{"formula": "beta-PtO2", "sg": "Pnnm", "case": "at 600 K", "xc": "DFT (r2SCAN)", "κL [W/(m K)]": 53, "lattice thermal conductivity κl in the absence of isotopic disorder [W/(m K)]": 54, "lattice thermal conductivity at a grain size of 100 nm [W/(m K)]": 29, "lattice contribution to the thermal diffusivity [mm²/s]": 15, "constant-volume heat capacity [MJ/(m³ K)]": 3.49, "anharmonic phonon line width in % of frequency (heat-capacity-weighted average)": 0.63}
{"formula": "GaSrS₃", "sg": "P-1", "case": "calculated at 600 K", "xc": "DFT (r2SCAN)", "κL [W/(m K)]": 1.1, "lattice thermal conductivity κl in the absence of isotopic disorder [W/(m K)]": 1.1, "lattice thermal conductivity at a grain size of 100 nm [W/(m K)]": 0.89, "lattice contribution to the thermal diffusivity [mm²/s]": 0.64, "constant-volume heat capacity [MJ/(m³ K)]": 1.68, "anharmonic phonon line width in % of frequency (heat-capacity-weighted average)": 6.6}
{"formula": "Sr4N2HBr", "sg": "R-3m", "case": "at 300 K", "xc": "DFT (r2SCAN)", "lattice contribution to the thermal conductivity parallel to a [W/(m K)]": 5.3, "phonon thermal conductivity along b [W/(m K)]": 5.3, "lattice part of the thermal conductivity along c [W/(m K)]": 1.6}
{"formula": "β-FeB", "sg": "Pnma", "case": "calculated at 300 K", "measured": "thermal conductivity = 12 W/(m K) (293 K)", "xc": "DFT (r2SCAN)", "remark": "metallic, and in good metals electrons carry most of the heat; the lattice part leaves out scattering by electrons, so may be too high", "lattice contribution to the thermal conductivity parallel to a [W/(m K)]": 31, "phonon thermal conductivity along b [W/(m K)]": 51, "lattice part of the thermal conductivity along c [W/(m K)]": 37}